Calculated properties

## oxygen vacancy in amorphous In–Ge–O (In:Ge = 5:1), site-averaged
DD-PBE0 + transition-state theory with r2SCAN prefactors results
remark: a learned potential made the glass; not checked against measurements; leaves out hops that are too fast for the theory, which lowers the mean
log10 of the lowest-barrier hop's rate per second (charge +2, the vacancy moves, at 100 °C): 3.9
log10 of the lowest-barrier hop's rate per second (charge +2, the vacancy moves, at 250 °C): 6.5
log10 of the lowest-barrier hop's rate per second (charge +2, the vacancy moves, at 400 °C): 7.9